Computed values

Crystal, Symmetry, Theory, Lowest Γ-point phonon frequency excluding acoustic modes (imaginary reported as negative) [1/cm], Electron-phonon interaction constant lambda, 300 K electron mean free path [nm]
Y-Cu-Ag compound YCu₄Ag, F4̄3m, DFT-PBEsol, 111.0, 0.286, 7.458